First-principles data

LaNi2BiSb in P4/nmm, (100) surface, 6.8 Å film / MS-PBEl / work function 3.80 eV
V6Mo2Mn in C2/m, (001) surface, 12.6 Å film / GGA-PBEsol / work function 3.64 eV
Ti2As in Pnma, (001) surface, 8.1 Å film / r²SCAN+SOC / work function 4.02 eV
PtAl₃ in Pnma, orthorhombic, (100) face, t_film = 6.8 Å / r²SCAN / work function 4.09 eV
BaAg₂GaGe in P4/nmm, tetragonal, (100) face, t_film = 9.1 Å / DFT-LDA / work function 3.56 eV
Pd8Cu in I4/mmm, (110) surface, 5.8 Å film / r²SCAN+SOC / work function 5.05 eV
Ti₆CuTe₂ in P6̄2m, hexagonal, (101̄0) face, t_film = 6.1 Å / r²SCAN+SOC / work function 3.67 eV
Sc₄Rh₂AuCu in R3̄m, rhombohedral, (101̄0) face, t_film = 5.3 Å / SOGGA / work function 3.38 eV